Calculated properties

Formula	Space group	System	Functional	Local magnetic moment on Bi [μB]	Relaxation volume [Å3]	Shortest Bi-Si interatomic distance [angstrom]	Shortest Bi-Ti interatomic distance [angstrom]
Ti5Si3	P6_3/mcm	Bi replacing Ti, the lowest of the inequivalent sites	DFT-r2SCAN	0	9.7	2.74	3.06